formula; space group; system; theory; computed bandgap energy [eV]
Ba2PbSnO6; P4/mmm; +1.5% uniaxial strain along [100], other dimensions held; PBE; 0.00